Calculated properties

With RPBE + defect scattering theory, we obtain for boron displaced off-center from the iridium lattice site in Ir (Fm-3m) a residual resistivity increase per at.% of defects, dilute limit of 4.55 μΩ cm per at.%. Calculations on Mg substituting for Si (Mg_Si) in NiSi (Pnma) with RPBE + defect scattering theory (remark: not checked against measurements) yield a Δρ0,avg/c in the dilute limit of 6.20 μΩ cm per at.%. Calculations on an Al vacancy (V_Al) in Pt2Al3 (P-3m1) (1a sublattice of Al) with LAK + defect scattering theory (remark: not checked against measurements; spin-orbit coupling would change it) yield a Δρ0,avg/c in the dilute limit of 17.4 μΩ cm per at.%. With RPBE + defect scattering theory, we obtain for an interstitial C atom (C_i) in CaSi2 (R-3m) (remark: not checked against measurements; a host atom left its site as it relaxed) a Δρ0,avg/c in the dilute limit of 108 μΩ cm per at.%.